{"formula": "gaseous CF3OCF=CF2", "case": "name: perfluoro(methyl vinyl ether)", "xc": "ωB97M-V//ωB97X-D3(BJ)", "F 2p share of the extra electron's orbital in the relaxed anion [%]": 11, "O 2p share of the extra electron's orbital in the relaxed anion [%]": 4}